Computed values

* w-AlN:La with La at 8.33% of cation sites, (0001) film, +3% biaxial strain, one Al₄₄La₄N₄₈ SQS: r²SCAN+rVV10 (remark: not checked against measurements) lattice constant a 3.275 Å, lattice constant c 4.971 Å
* w-GaN:Sc with Sc at 33.3% of cation sites, film orientation (0001), 0% biaxial strain, single quasi-random Ga₃₂Sc₁₆N₄₈ supercell, mono-domain: r²SCAN (remark: not checked against measurements) piezoelectric constant e33 1.64 C/m², piezoelectric constant e31 -0.52 C/m², piezoelectric constant e15 -0.24 C/m², piezoelectric constant e31,f of a clamped film -1.36 C/m²
* erbium-doped tetragonal ZrO₂ (space group P42/nmc) with Er on 6.25% of its cation sites and compensating vacancies on 1.56% of its O sites, in-plane lattice fixed to the polar phase's (111) plane at +2% biaxial strain, most stable orientation of this phase, one Zr₃₀Er₂O₆₃ special quasirandom structure: r²SCAN (remark: not checked against measurements; the tetragonal cell is distorted, and is tetragonal only on average; 4f levels left out) calculated band gap (counting any defect levels) 4.52 eV
* the gas-phase dissociative ionization e⁻ + WO2I → WOI⁺ + O + 2 e⁻: PBE0-D3(BJ)//ωB97X-D3(BJ) (remark: not checked against measurements) thermochemical threshold energy at 0 K 15.10 eV
* magnesium-doped Hf₀.₅Zr₀.₅O₂ in the polar Pca2_1 phase, Mg on 3.12% of cation sites with compensating V_O on 1.56% of O sites, biaxially strained (-2%) (111) film, one Zr₁₆Hf₁₅MgO₆₃ special quasi-random supercell, monodomain state, direction 1 the long axis and direction 3 the polar axis, with P measured from fluorite: r²SCAN (remark: not checked against measurements) piezoelectric constant d33,f of a clamped film (along its normal) -3.55 pm/V
* Nb–Pt pair (neutral atoms, isolated), lowest electronic state found, head-on collision, vs. center-of-mass energy: scalar-relativistic r²SCAN (remark: not checked against measurements) distance of closest approach (at 300 eV) 0.956 Å, distance of closest approach (at 1000 eV) 0.724 Å, distance of closest approach (at 3000 eV) 0.530 Å
* anatase TiO2 with 1 Ba for Ti and 1 O vacancy in 16 formula units, lowest arrangement found, stress-free, space group P1, the ideal anatase cell's axes a ≤ b, single domain at 0 K and fixed strain: r²SCAN+rVV10 with PBEsol's Born charges and ε∞ (remark: this method missed its lab check; the anatase cell is partly reconstructed; functionals disagree on whether it's polar; seems to include a switch that may be irreversible; the cell is polar, so this may be a frozen ferroelectric's response) permittivity between fields of ±1 MV/cm (along a) 79.2, polarization induced by 1 MV/cm (along a, in the stiffer sense) 4.79 μC/cm², energy density stored at 1 MV/cm (along a, in the stiffer sense) 2.24 J/cm³, polarization induced by 1 MV/cm (along a, in the softer sense) 9.06 μC/cm², energy density stored at 1 MV/cm (along a, in the softer sense) 2.50 J/cm³
* asymmetric 41.0° grain boundary (1 -11 7)/(3 -3 1) (Σ57) in bcc Mo: RPBE (remark: not checked against measurements) grain boundary energy 2.05 J/m²
* zinc-blende InP (space group F-43m), B on In's site, neutral, 1e20 defects/cm³: r²SCAN + T-matrix and Boltzmann transport (remark: this method missed its lab check) lattice thermal conductivity at 300 K (free paths limited by boundaries to 20 nm) 3.56 W/(m K), lattice thermal conductivity at 300 K (free paths limited by boundaries to 100 nm) 7.55 W/(m K), lattice thermal conductivity at 300 K (free paths limited by boundaries to 1000 nm) 15.2 W/(m K)
* CH₃CHCHC on Ni/Si-terminated NiSi(111): rev-vdW-DF2 (remark: this method missed its lab check) formation energy (against CH4(g) and H2(g)) 3.59 eV
* 5-layer stack of WS2 in AbA CaC AcA CaC AcA stacking, stacking listed bottom to top, anions in uppercase: optB86b-vdW (remark: not checked against measurements) lattice constant (fixed at the lone layer's) 3.168 Å, interlayer binding energy (per interface) 25.33 meV/Å², electrostatic potential step (vacuum above minus below) 57.4 mV, out-of-plane 2D polarization (positive upward) 0.508 pC/m
* gas-phase dissociation tBuSH → (CH3)2CSH + CH3, parent molecule: tert-butanethiol: r²SCAN-D4//ωB97X-D3(BJ) (remark: not checked against measurements) bond dissociation energy at 0 K 3.07 eV
* amorphous InGaZnO₄ generated with a cooling rate of 3 K/ps, Zn atom (bonded to 4 O at 1.96 to 2.01 Å), quenched structure 7, no defects: r²SCAN with semicore states (remark: such values missed their lab check; a learned potential made the glass) quadrupole coupling C_Q of ⁶⁷Zn -17.7 MHz
* amorphous HfO₂ with 6.7×10¹⁴ OH/cm², bis(cyclopentadienyl)dimethylhafnium adsorbed on a full inhibitor layer of acetylacetone (enol) (bound by Hacac + OH* → C5H7O2* + H2O; 3.3 per nm²), less one molecule per cell,, simulation cell cross-section 1.19 nm²: optB88-vdW//r²SCAN+rVV10 (remark: not checked against measurements; one patch of a glass that a learned potential made) molecular adsorption energy (negative if bound) -0.80 eV
* rutile SnO2 (space group P42/mnm), Mo on Sn's site, charge +2, no free-carrier scattering, 1e20 defects/cm³: HSE06 (partly with r²SCAN force constants) + T-matrix and Boltzmann transport (remark: the same calculation in r2SCAN missed its lab check on dopants that give free carriers; the change in the bonds probably reaches beyond the atoms calculated) mean phonon-defect scattering rate from the mass change alone (1.5 THz) 0.030 ns⁻¹, mean phonon-defect scattering rate from the mass change alone (2 THz) 0.11 ns⁻¹, mean phonon-defect scattering rate from the mass change alone (3 THz) 0.86 ns⁻¹, mean phonon-defect scattering rate from the mass change alone (4 THz) 5.6 ns⁻¹, mean phonon-defect scattering rate from the mass change alone (6 THz) 7.5 ns⁻¹, mean phonon-defect scattering rate from the mass change alone (8 THz) 4.2 ns⁻¹
* clean W(110), tetrakis(dimethylamido)hafnium adsorbed on a full inhibitor layer of 1,2,4-triazole (bound by triazole → C2H3N3*; 2.7 per nm²), simulation cell cross-section 1.48 nm²: transition-state theory on r²SCAN+rVV10 (remark: not checked against measurements; with estimated vibrations) Arrhenius activation energy of molecular desorption (250 °C) 1.38 eV, log10 of the prefactor of molecular desorption in s⁻¹ (250 °C) 23.7, log10 of the rate constant of molecular desorption in s⁻¹ (150 °C) 7.3, log10 of the rate constant of molecular desorption in s⁻¹ (250 °C) 10.4, log10 of the rate constant of molecular desorption in s⁻¹ (350 °C) 12.5
* the gas-phase reaction GeH(NMe2)3 → GeH(NMe2)2 + NMe2: ωB97M(2)//PBE0-D3(BJ) (remark: not checked against measurements) bond dissociation enthalpy at 298 K 316.3 kJ/mol
* initially bare MgO(100) after substitution of 5.7 O per nm², each by 2 Br, removal of one surface atom as MgBr2(g), 1.41 nm^2 surface supercell: rev-vdW-DF2//r²SCAN+rVV10 (remark: not checked against measurements; a rebuilt layer, which a real surface needn't reach; an upper bound) removal energy (at the easiest site found, with any ligands taken from the surface) 2.21 eV
* gas-phase reaction Rh(thd)3 + NH3 → Rh(NH2)(thd)2 + Hthd, thd: 2,2,6,6-tetramethyl-3,5-heptanedionato: ωB97M(2)//PBE0-D3(BJ) (remark: not checked against measurements) reaction enthalpy at 298 K 171.7 kJ/mol
* amorphous In-Ga oxide (In:Ga = 3:1), O atom (bonded to 3 In; 3.03 Å from the defect) at interstitial H (charge -1; as a hydroxyl; nearest metals In at 2.7 Å, In at 2.7 Å, In at 2.7 Å, In at 2.8 Å and In at 2.9 Å): r²SCAN (remark: not checked against measurements; a learned potential made the glass; it may ionize in a larger cell; metals trap two of the electrons, and in HSE06 such forms are almost never as stable as charge +1; without the cell's charged background, about 0.2 eV higher per unit of positive charge; with the core hole its sign may differ) initial-state O 1s binding-energy shift (relative to its element's mean in the defect-free film) -0.41 eV, initial-state O 1s binding-energy shift (relative to the same atom without the defect) -0.35 eV
* alpha-quartz O₂Si, nearest-neighbor As_Si–Ge_Si pair, charge 0, spin 1/2, about C1 symmetry, nucleus: O with 1 Si at 1.63 Å and 1 As at 1.81 Å, 1.81 Å from the atom with the most spin: HSE (remark: this charge is never the stable one) principal ¹⁷O hyperfine value (smallest in size) -60.2 MHz, principal ¹⁷O hyperfine value (middle in size) -60.6 MHz, principal ¹⁷O hyperfine value (largest in size) -189 MHz, core-polarization part of the isotropic ¹⁷O hyperfine coupling 34.9 MHz
* tetragonal HfO₄Si (space group I4₁/amd), Sn_Hf, charge -2, atom: O with 1 Si at 1.60 Å, 1 Hf at 2.10 Å and 1 Sn at 2.31 Å, 2.3 Å from the defect: HSE06 ΔSCF on r²SCAN geometries (remark: such values missed their lab check) core-level O 1s binding-energy shift (relative to the perfect crystal) -1.37 eV
* 4H-CSi (space group P6₃mc), nearest-neighbor Va_C–Va_Si pair, hexagonal (h) Si site and quasicubic (k) C site, spin moment 2 μB (q = 0) and 1 μB (q = -1), metastable at q = -1: HISS (remark: the spin is unsure) mass-weighted displacement ΔQ between the charge states (0/-1) 0.92 amu^½ Å, largest displacement of an atom between the charge states (0/-1) 0.07 Å
* tetragonal ZrO₂ (P42/nmc), in-plane lattice fixed to the polar phase's (011) plane at -1% biaxial strain, most stable orientation of this phase: r²SCAN+rVV10 mean Bader charge of Zr 2.70 e, mean Bader charge of O -1.35 e